{"formula": "(100)-oriented K₂CaBr₄ surface", "sg": "No. 12", "case": "18.3 Å film", "xc": "DFT-HSE06", "calculated band gap [eV]": 5.2}
{"formula": "RuAg₂Zn₅", "sg": "No. 69", "case": "neutral Ag monovacancy, 32-atom cell", "xc": "rVV10", "density of states within about 0.4 eV of the Fermi level [states/eV per atom]": 0.355}